- YbCoNiSi2 (space group F222, orthorhombic): AM05 (remark: doubtful: it includes the strain energy of another functional's geometry) ΔH_mix relative to YbNi2Si2 (I4/mmm) and YbCo2Si2 (I4/mmm) 18.74 meV per atom